DFT results

With PW91, we obtain for L10 PdZn (P4/mmm) (-2% uniaxial strain along [100]) (remark: without LO-TO splitting) a maximum zone-center phonon frequency (no LO-TO splitting) of 181 cm-1.

With PBEsol, we obtain for K4ZnP2 (R-3m) (+4.5% biaxial strain in the (0001) plane) (remark: doubtful) a static dielectric constant κ of 9.8.